Relaxed structures from a DFT study of CH3CHOH adsorbed on Mo(110) precovered with 2.9 (CH3)3CN per nm²

They can include metastable forms and reference structures, such as a clean host or a free molecule. Learned potentials proposed many of the starting structures, and made any amorphous part.

A slab (C22H50Mo100N5O), relaxed in rev-vdW-DF2 with the first 50 atoms held:
178
Lattice="13.6343 0 0 -4.5448 12.8545 0 0 0 25" pbc="T T F"
Mo 0 0 6
Mo 2.727 0 6
Mo 5.454 0 6
Mo 8.181 0 6
Mo 10.907 0 6
Mo -0.909 2.571 6
Mo 1.818 2.571 6
Mo 4.545 2.571 6
Mo 7.272 2.571 6
Mo 9.998 2.571 6
Mo -1.818 5.142 6
Mo 0.909 5.142 6
Mo 3.636 5.142 6
Mo 6.363 5.142 6
Mo 9.089 5.142 6
Mo -2.727 7.713 6
Mo 0 7.713 6
Mo 2.727 7.713 6
Mo 5.454 7.713 6
Mo 8.181 7.713 6
Mo -3.636 10.284 6
Mo -0.909 10.284 6
Mo 1.818 10.284 6
Mo 4.545 10.284 6
Mo 7.272 10.284 6
Mo 0.909 1.286 8.226
Mo 3.636 1.286 8.226
Mo 6.363 1.286 8.226
Mo 9.089 1.286 8.226
Mo 11.816 1.286 8.226
Mo 0 3.856 8.226
Mo 2.727 3.856 8.226
Mo 5.454 3.856 8.226
Mo 8.181 3.856 8.226
Mo 10.907 3.856 8.226
Mo -0.909 6.427 8.226
Mo 1.818 6.427 8.226
Mo 4.545 6.427 8.226
Mo 7.272 6.427 8.226
Mo 9.999 6.427 8.226
Mo -1.818 8.998 8.226
Mo 0.909 8.998 8.226
Mo 3.636 8.998 8.226
Mo 6.363 8.998 8.226
Mo 9.089 8.998 8.226
Mo -2.727 11.569 8.226
Mo 0 11.569 8.226
Mo 2.727 11.569 8.226
Mo 5.454 11.569 8.226
Mo 8.181 11.569 8.226
Mo 2.74 0.011 10.438
Mo 10.012 2.581 10.433
Mo 3.629 5.14 10.392
Mo 11.806 5.129 10.437
Mo 8.179 7.697 10.446
Mo 1.835 10.279 10.396
Mo 7.279 10.294 10.437
Mo 9.096 12.831 10.437
Mo 8.178 0.008 10.47
Mo 10.903 0.01 10.454
Mo -0.905 2.568 10.465
Mo 1.808 2.566 10.465
Mo 4.539 2.583 10.462
Mo 7.278 2.565 10.467
Mo 0.905 5.139 10.482
Mo 6.356 5.129 10.467
Mo 9.099 5.137 10.462
Mo -2.724 7.715 10.47
Mo -0.019 7.712 10.473
Mo 2.728 7.709 10.471
Mo 5.466 7.707 10.47
Mo -3.632 10.283 10.473
Mo -0.904 10.286 10.479
Mo 4.553 10.279 10.482
Mo 0.912 12.852 10.462
Mo 3.686 1.219 12.597
Mo 9.077 1.234 12.632
Mo 0.918 1.281 12.612
Mo 11.774 1.282 12.568
Mo 5.45 3.837 12.582
Mo 2.729 3.857 12.646
Mo 8.197 3.884 12.62
Mo -0.88 6.41 12.637
Mo 1.916 6.386 12.601
Mo 4.526 6.378 12.629
Mo 7.271 6.415 12.628
Mo 9.964 6.466 12.63
Mo 0.943 9.037 12.635
Mo 9.112 9.006 12.623
Mo 3.558 9.06 12.613
Mo 2.725 11.539 12.642
Mo 5.54 11.476 12.612
Mo -0.017 11.556 12.578
Mo 8.148 11.588 12.629
Mo 6.332 1.29 12.655
Mo 10.895 3.816 12.653
Mo -0.046 3.892 12.668
Mo -1.756 8.974 12.688
Mo 6.343 8.97 12.662
Mo -2.726 11.571 12.659
N 7.685 0.314 13.937
N 1.372 2.894 13.927
N 5.865 7.352 13.945
N -0.337 7.991 13.949
N 9.516 10.648 13.932
C 9.78 4.372 14.549
H 8.65 4.179 14.63
O 9.899 5.851 14.771
H 1.541 6.396 14.912
H 2.83 0.949 15.057
H 3.758 6.154 15.177
H 9.095 6.186 15.221
H 2.116 8.082 15.196
H 0.025 1.052 15.31
H 9.2 8.418 15.31
H 4.024 8.764 15.318
H -2.732 8.858 15.348
C 7.736 0.208 15.426
H 3.671 2.484 15.435
C 1.506 2.668 15.398
C 5.613 7.276 15.418
C -0.028 7.818 15.406
C 9.563 10.547 15.419
H 4.889 11.705 15.398
H 9.895 0.565 15.526
H 5.185 5.135 15.487
H -0.912 5.838 15.469
C 1.408 7.313 15.531
H 2.483 11.003 15.471
H -2.026 11.298 15.513
H 0.499 9.912 15.629
H 7.418 10.26 15.584
H 1.186 12.226 15.596
H 6.301 1.813 15.74
C 2.788 1.868 15.676
H 7.991 2.358 15.708
H 10.351 2.622 15.704
C 4.699 6.09 15.748
H 5.611 9.438 15.729
H 7.924 11.954 15.736
H -0.623 2.618 15.795
C 10.387 3.716 15.785
H 2.501 4.555 15.792
C 9.92 9.108 15.774
H -3.273 12.522 15.822
C 0.245 1.953 15.905
H 11.438 4.018 15.887
H 7.365 6.097 15.853
C 4.951 8.575 15.891
C 2.215 11.982 15.906
C 4.611 12.673 15.857
C 7.328 1.551 16.045
H 0.725 4.61 15.967
C -0.969 6.785 16.033
H -2.014 7.107 16.01
H 7.62 7.88 16.006
C 8.194 10.918 15.999
C -3.002 11.479 15.992
C 1.619 4 16.139
C 6.922 7.057 16.179
C -0.101 9.155 16.155
H -1.125 9.527 16.238
H 1.653 7.025 16.567
H 2.855 1.56 16.732
H 9.855 4.019 16.708
H 4.451 6.08 16.822
H 9.943 8.94 16.864
H 0.346 1.67 16.965
H 4.687 8.522 16.96
H 2.243 11.895 17.005
H 4.678 12.565 16.953
H 7.366 1.496 17.145
H -0.682 6.589 17.079
H 8.197 10.823 17.098
H -2.895 11.323 17.079
H 1.721 3.825 17.223
H 0.301 9.035 17.174
H 6.733 6.981 17.261

A slab (C22H50Mo100N5O), relaxed in rev-vdW-DF2 with the first 50 atoms held:
178
Lattice="13.6343 0 0 -4.5448 12.8545 0 0 0 25" pbc="T T F"
Mo 0 0 6
Mo 2.727 0 6
Mo 5.454 0 6
Mo 8.181 0 6
Mo 10.907 0 6
Mo -0.909 2.571 6
Mo 1.818 2.571 6
Mo 4.545 2.571 6
Mo 7.272 2.571 6
Mo 9.998 2.571 6
Mo -1.818 5.142 6
Mo 0.909 5.142 6
Mo 3.636 5.142 6
Mo 6.363 5.142 6
Mo 9.089 5.142 6
Mo -2.727 7.713 6
Mo 0 7.713 6
Mo 2.727 7.713 6
Mo 5.454 7.713 6
Mo 8.181 7.713 6
Mo -3.636 10.284 6
Mo -0.909 10.284 6
Mo 1.818 10.284 6
Mo 4.545 10.284 6
Mo 7.272 10.284 6
Mo 0.909 1.286 8.226
Mo 3.636 1.286 8.226
Mo 6.363 1.286 8.226
Mo 9.089 1.286 8.226
Mo 11.816 1.286 8.226
Mo 0 3.856 8.226
Mo 2.727 3.856 8.226
Mo 5.454 3.856 8.226
Mo 8.181 3.856 8.226
Mo 10.907 3.856 8.226
Mo -0.909 6.427 8.226
Mo 1.818 6.427 8.226
Mo 4.545 6.427 8.226
Mo 7.272 6.427 8.226
Mo 9.999 6.427 8.226
Mo -1.818 8.998 8.226
Mo 0.909 8.998 8.226
Mo 3.636 8.998 8.226
Mo 6.363 8.998 8.226
Mo 9.089 8.998 8.226
Mo -2.727 11.569 8.226
Mo 0 11.569 8.226
Mo 2.727 11.569 8.226
Mo 5.454 11.569 8.226
Mo 8.181 11.569 8.226
Mo 2.739 0.01 10.44
Mo 10.901 0.012 10.45
Mo 10.013 2.58 10.431
Mo 3.632 5.144 10.393
Mo 11.807 5.131 10.439
Mo 1.835 10.279 10.394
Mo 7.275 10.29 10.443
Mo 9.095 12.831 10.435
Mo 8.179 0.007 10.471
Mo -0.903 2.568 10.463
Mo 1.809 2.567 10.464
Mo 4.54 2.583 10.46
Mo 7.28 2.563 10.465
Mo 0.905 5.14 10.48
Mo 6.359 5.13 10.464
Mo 9.105 5.135 10.457
Mo -2.725 7.718 10.471
Mo -0.021 7.713 10.473
Mo 2.729 7.708 10.468
Mo 5.469 7.707 10.478
Mo 8.183 7.699 10.451
Mo -3.636 10.284 10.478
Mo -0.905 10.29 10.478
Mo 4.555 10.278 10.481
Mo 0.911 12.852 10.462
Mo 3.686 1.223 12.595
Mo 9.077 1.226 12.633
Mo 0.922 1.29 12.616
Mo 11.777 1.283 12.562
Mo 5.452 3.835 12.578
Mo 10.899 3.812 12.647
Mo 2.737 3.867 12.639
Mo 8.201 3.876 12.613
Mo -0.875 6.411 12.64
Mo 1.912 6.392 12.591
Mo 4.536 6.384 12.642
Mo 7.29 6.402 12.618
Mo 9.966 6.469 12.64
Mo 0.943 9.038 12.633
Mo 9.12 9.014 12.641
Mo 3.555 9.059 12.603
Mo 2.721 11.539 12.642
Mo 5.529 11.469 12.608
Mo -0.018 11.557 12.578
Mo 8.137 11.59 12.616
Mo 6.331 1.291 12.655
Mo -0.038 3.895 12.668
Mo -1.761 8.979 12.683
Mo 6.334 8.952 12.681
Mo -2.734 11.576 12.666
N 7.677 0.312 13.94
N 1.39 2.904 13.924
N -0.345 8.01 13.945
N 9.487 10.685 13.942
N 5.922 7.295 13.962
C 9.794 4.353 14.546
H 8.668 4.146 14.628
O 9.905 5.829 14.769
H 1.601 6.562 14.995
H 2.886 1.015 15.091
H 9.106 6.155 15.235
H 3.683 6.469 15.232
H 2.062 8.269 15.307
C 7.721 0.198 15.428
H 0.096 1.109 15.372
H 3.72 2.561 15.425
C 1.551 2.732 15.4
H 4.86 5.14 15.387
C 5.74 7.138 15.441
C -0.078 7.872 15.413
C 9.446 10.693 15.434
H 4.826 11.637 15.408
H 9.89 0.483 15.53
H -0.891 5.855 15.454
H 8.67 8.703 15.461
H 7.271 10.756 15.505
H 2.393 11.017 15.465
H -2.066 11.189 15.54
H 7.216 5.569 15.61
C 1.379 7.46 15.61
H 10.437 8.761 15.579
H 4.471 8.895 15.623
H 0.247 10.012 15.627
H 1.142 12.286 15.593
H 8.026 12.354 15.558
C 2.842 1.949 15.688
H 6.342 1.853 15.741
H 8.053 2.335 15.724
H 10.389 2.601 15.686
H 2.523 4.647 15.693
C 4.606 6.154 15.74
H -0.57 2.674 15.836
C 10.412 3.694 15.776
H -3.152 12.564 15.768
C 0.308 2.022 15.946
H 11.46 4.007 15.874
H 0.754 4.682 15.912
H -2.05 7.097 15.938
H 6.198 9.22 15.884
C 9.51 9.247 15.916
C 8.126 11.316 15.909
C 2.162 12.004 15.902
C 4.582 12.616 15.862
C -0.998 6.803 16.009
H 7.852 7.224 15.998
C -3.017 11.503 15.992
C 7.357 1.552 16.051
C 1.662 4.092 16.086
C 6.998 6.541 16.086
C 5.397 8.492 16.067
C -0.295 9.202 16.137
H -1.357 9.461 16.169
H 9.88 3.986 16.703
H 1.584 7.189 16.659
H 2.916 1.668 16.751
H 4.407 6.109 16.824
H 0.428 1.76 17.01
H 9.438 9.176 17.014
H 8.069 11.313 17.01
H 2.186 11.913 17.001
H 4.644 12.511 16.958
H -0.75 6.622 17.068
H -2.947 11.388 17.087
H 7.385 1.489 17.151
H 1.794 3.963 17.173
H 6.829 6.362 17.16
H 5.251 8.396 17.156
H 0.068 9.132 17.175

A slab (C22H50Mo100N5O), relaxed in rev-vdW-DF2 with the first 50 atoms held:
178
Lattice="13.6343 0 0 -4.5448 12.8545 0 0 0 25" pbc="T T F"
Mo 0 0 6
Mo 2.727 0 6
Mo 5.454 0 6
Mo 8.181 0 6
Mo 10.907 0 6
Mo -0.909 2.571 6
Mo 1.818 2.571 6
Mo 4.545 2.571 6
Mo 7.272 2.571 6
Mo 9.998 2.571 6
Mo -1.818 5.142 6
Mo 0.909 5.142 6
Mo 3.636 5.142 6
Mo 6.363 5.142 6
Mo 9.089 5.142 6
Mo -2.727 7.713 6
Mo 0 7.713 6
Mo 2.727 7.713 6
Mo 5.454 7.713 6
Mo 8.181 7.713 6
Mo -3.636 10.284 6
Mo -0.909 10.284 6
Mo 1.818 10.284 6
Mo 4.545 10.284 6
Mo 7.272 10.284 6
Mo 0.909 1.286 8.226
Mo 3.636 1.286 8.226
Mo 6.363 1.286 8.226
Mo 9.089 1.286 8.226
Mo 11.816 1.286 8.226
Mo 0 3.856 8.226
Mo 2.727 3.856 8.226
Mo 5.454 3.856 8.226
Mo 8.181 3.856 8.226
Mo 10.907 3.856 8.226
Mo -0.909 6.427 8.226
Mo 1.818 6.427 8.226
Mo 4.545 6.427 8.226
Mo 7.272 6.427 8.226
Mo 9.999 6.427 8.226
Mo -1.818 8.998 8.226
Mo 0.909 8.998 8.226
Mo 3.636 8.998 8.226
Mo 6.363 8.998 8.226
Mo 9.089 8.998 8.226
Mo -2.727 11.569 8.226
Mo 0 11.569 8.226
Mo 2.727 11.569 8.226
Mo 5.454 11.569 8.226
Mo 8.181 11.569 8.226
Mo 7.251 2.584 10.422
Mo 9.993 2.569 10.448
Mo 3.648 5.142 10.442
Mo 11.804 5.135 10.437
Mo 2.721 7.723 10.45
Mo 5.468 7.689 10.442
Mo 8.202 7.722 10.445
Mo 1.825 10.3 10.441
Mo -4.527 12.844 10.394
Mo 8.181 0.008 10.452
Mo -0.903 2.57 10.459
Mo 1.824 2.574 10.472
Mo 4.541 2.563 10.457
Mo 0.906 5.14 10.478
Mo 6.361 5.137 10.482
Mo 9.091 5.153 10.471
Mo -2.72 7.716 10.455
Mo -0.014 7.717 10.471
Mo -3.631 10.293 10.458
Mo -0.907 10.277 10.458
Mo 4.564 10.265 10.453
Mo 7.27 10.274 10.466
Mo -1.814 12.834 10.479
Mo 6.382 12.841 10.453
Mo 0.91 12.853 10.483
Mo 0.893 1.246 12.617
Mo 9.117 1.243 12.554
Mo 3.656 1.308 12.592
Mo 11.813 1.274 12.552
Mo 8.249 3.796 12.585
Mo -0.889 6.433 12.641
Mo 1.88 6.364 12.584
Mo 4.494 6.439 12.613
Mo 9.935 6.43 12.65
Mo 9.15 8.924 12.591
Mo -1.833 9.044 12.647
Mo 0.914 8.999 12.634
Mo 3.63 8.991 12.56
Mo 2.79 11.514 12.605
Mo -2.701 11.58 12.604
Mo 5.45 11.586 12.641
Mo 8.223 11.577 12.624
Mo 6.354 1.293 12.655
Mo 2.682 3.832 12.673
Mo 10.89 3.815 12.657
Mo -0.069 3.893 12.656
Mo 5.465 3.867 12.682
Mo 7.203 6.441 12.672
Mo 6.401 9.009 12.655
Mo 0.062 11.607 12.705
N 1.256 2.857 13.936
N -0.484 8.072 13.931
N 6.848 10.668 13.934
N 5.825 5.51 13.988
N 1.576 12.515 13.981
C 9.709 4.272 14.544
H 8.572 4.089 14.578
O 9.856 5.736 14.762
H 8.417 0.584 15.196
H 7.122 1.798 15.328
H 9.085 6.093 15.253
H 3.339 10.985 15.327
H 2.32 0.777 15.441
H -0.046 0.92 15.408
H 3.354 2.222 15.383
C 1.242 2.663 15.418
H 3.572 6.074 15.401
H 1.34 6.723 15.386
H 4.637 7.49 15.42
C -0.375 8.045 15.421
H 1.782 8.444 15.398
H 8.758 9.427 15.416
C 6.974 10.685 15.424
H 9.111 11.172 15.449
C 1.876 12.586 15.448
H 11.673 0.006 15.503
H 12.706 2.463 15.48
H 4.459 3.772 15.534
C 5.674 5.559 15.478
H -1.153 6.007 15.511
H -0.229 10.217 15.499
H 7.369 6.932 15.62
H 6.364 8.627 15.624
C 7.469 0.825 15.709
H 10.148 2.483 15.69
H 5.018 9.783 15.74
H 5.482 12.233 15.731
C 2.436 1.804 15.822
C -0.036 1.933 15.841
H 6.193 3.472 15.807
C 10.218 3.575 15.802
H 0.444 4.641 15.812
H 2.221 4.563 15.815
C 4.5 6.481 15.832
H -2.357 7.267 15.839
C 1.07 7.709 15.804
H -1.865 9.592 15.763
H 1.727 10.443 15.835
C 8.425 10.397 15.832
C 2.455 11.254 15.93
H 4.87 1.118 16.022
H 11.267 3.843 15.986
C 5.365 4.163 16.018
C -1.311 6.982 16.001
C -0.798 9.409 15.977
C 6.068 9.608 16.017
C 6.542 12.054 15.963
H -0.224 12.281 15.96
C 1.307 4.026 16.107
C 5.159 0.083 16.234
H 7.705 5.237 16.164
C 6.964 6.052 16.15
H 9.635 3.874 16.695
H 7.671 0.921 16.79
H -0.088 1.844 16.939
H 2.557 1.763 16.917
H 4.373 6.557 16.925
H 1.194 7.662 16.899
H 8.519 10.354 16.93
H 2.762 11.33 16.987
H 5.197 4.191 17.108
H -1.137 6.866 17.083
H -0.644 9.454 17.068
H 6.146 9.584 17.116
H 6.672 12.096 17.056
H 1.302 3.911 17.203
H 6.78 6.339 17.197
H 0.794 12.844 17.317

A slab (C22H50Mo100N5O), relaxed in rev-vdW-DF2 with the first 50 atoms held:
178
Lattice="13.6343 0 0 -4.5448 12.8545 0 0 0 25" pbc="T T F"
Mo 0 0 6
Mo 2.727 0 6
Mo 5.454 0 6
Mo 8.181 0 6
Mo 10.907 0 6
Mo -0.909 2.571 6
Mo 1.818 2.571 6
Mo 4.545 2.571 6
Mo 7.272 2.571 6
Mo 9.998 2.571 6
Mo -1.818 5.142 6
Mo 0.909 5.142 6
Mo 3.636 5.142 6
Mo 6.363 5.142 6
Mo 9.089 5.142 6
Mo -2.727 7.713 6
Mo 0 7.713 6
Mo 2.727 7.713 6
Mo 5.454 7.713 6
Mo 8.181 7.713 6
Mo -3.636 10.284 6
Mo -0.909 10.284 6
Mo 1.818 10.284 6
Mo 4.545 10.284 6
Mo 7.272 10.284 6
Mo 0.909 1.286 8.226
Mo 3.636 1.286 8.226
Mo 6.363 1.286 8.226
Mo 9.089 1.286 8.226
Mo 11.816 1.286 8.226
Mo 0 3.856 8.226
Mo 2.727 3.856 8.226
Mo 5.454 3.856 8.226
Mo 8.181 3.856 8.226
Mo 10.907 3.856 8.226
Mo -0.909 6.427 8.226
Mo 1.818 6.427 8.226
Mo 4.545 6.427 8.226
Mo 7.272 6.427 8.226
Mo 9.999 6.427 8.226
Mo -1.818 8.998 8.226
Mo 0.909 8.998 8.226
Mo 3.636 8.998 8.226
Mo 6.363 8.998 8.226
Mo 9.089 8.998 8.226
Mo -2.727 11.569 8.226
Mo 0 11.569 8.226
Mo 2.727 11.569 8.226
Mo 5.454 11.569 8.226
Mo 8.181 11.569 8.226
Mo 10.902 0.01 10.445
Mo 10.011 2.579 10.43
Mo 3.626 5.135 10.391
Mo 11.805 5.128 10.422
Mo 8.181 7.703 10.44
Mo 1.837 10.273 10.419
Mo 7.294 10.292 10.428
Mo -4.541 12.848 10.446
Mo 2.738 0.007 10.452
Mo 8.177 0.003 10.467
Mo -0.904 2.563 10.462
Mo 1.822 2.557 10.475
Mo 4.542 2.575 10.461
Mo 7.28 2.562 10.465
Mo 0.907 5.141 10.467
Mo 6.349 5.13 10.462
Mo 9.096 5.141 10.462
Mo -2.726 7.719 10.47
Mo -0.013 7.722 10.472
Mo 2.73 7.711 10.48
Mo 5.453 7.719 10.458
Mo -3.635 10.286 10.482
Mo -0.902 10.289 10.485
Mo 4.549 10.278 10.483
Mo 0.923 12.843 10.46
Mo 3.676 1.237 12.629
Mo 9.085 1.235 12.62
Mo 6.337 1.301 12.647
Mo 11.813 1.293 12.574
Mo 10.884 3.828 12.644
Mo -0.093 3.929 12.585
Mo 2.757 3.862 12.649
Mo 5.481 3.869 12.579
Mo 8.206 3.878 12.617
Mo 1.889 6.348 12.595
Mo -0.898 6.415 12.624
Mo 4.516 6.389 12.636
Mo 7.286 6.431 12.557
Mo 9.98 6.458 12.631
Mo 6.351 8.98 12.645
Mo 5.523 11.502 12.578
Mo -0.023 11.556 12.582
Mo 8.15 11.604 12.615
Mo 0.93 1.323 12.659
Mo -1.758 8.987 12.685
Mo 0.966 9.007 12.657
Mo 3.616 9.003 12.69
Mo 9.09 9.007 12.655
Mo -2.731 11.539 12.667
Mo 2.729 11.525 12.658
N 7.7 0.343 13.93
N 2.363 2.248 13.937
N -0.385 7.963 13.945
N 5.056 7.925 13.955
N 9.456 10.644 13.951
C 9.791 4.372 14.554
H 8.688 4.12 14.691
O 9.848 5.856 14.786
H 1.571 6.521 15.012
H 7.28 7.164 15.136
H 9.018 6.158 15.21
H 4.932 11.743 15.297
C 7.8 0.259 15.417
C 2.44 2.337 15.429
H 3.932 3.921 15.448
H 0.059 5.649 15.4
H 6.165 5.794 15.426
C -0.134 7.816 15.415
C 5.208 7.752 15.435
H 1.596 9.138 15.373
C 9.347 10.648 15.443
H 7.262 11.291 15.426
H 3.29 0.314 15.518
H 9.961 0.591 15.478
H 2.242 4.501 15.493
H 3.75 6.15 15.52
H 8.024 8.953 15.531
H 2.494 11.083 15.49
H 8.415 12.626 15.528
H 4.472 1.626 15.616
H 9.74 8.508 15.566
H 6.172 9.7 15.611
H 0.632 1.15 15.688
H 6.488 1.976 15.718
H 8.216 2.372 15.736
H 10.523 2.646 15.66
H 0.358 2.901 15.692
C 10.534 3.741 15.731
H 11.586 4.064 15.725
C 0.664 6.535 15.651
C 6.404 6.828 15.725
H -2.118 10.569 15.659
H 1.233 12.33 15.652
H -2.057 6.874 15.814
H 0.069 9.956 15.765
H -2.824 12.186 15.795
C 4.679 12.693 15.8
C 3.466 1.315 15.935
C 2.927 3.722 15.857
H 3.098 7.763 15.91
C 0.645 9.032 15.923
C 9.004 9.239 15.927
C 8.219 11.6 15.87
C 2.264 12.065 15.933
C 7.478 1.621 16.042
C 1.049 2.108 16.024
C 3.962 7.099 16.028
H 4.439 9.696 15.973
H -2.013 8.629 16.129
C 5.371 9.124 16.09
C -2.975 11.134 16.053
C -1.442 7.699 16.196
H 10.085 4.04 16.698
H 1.002 6.457 16.697
H 6.674 6.84 16.793
H 4.775 12.542 16.888
H 3.452 1.254 17.035
H 2.978 3.79 16.957
H 0.869 8.935 16.998
H 8.964 9.195 17.029
H 8.111 11.606 16.967
H 2.323 11.976 17.03
H 7.485 1.548 17.142
H 1.085 2.109 17.126
H 4.107 6.901 17.103
H 5.593 9.028 17.165
H -2.991 11.046 17.152
H -1.223 7.516 17.26
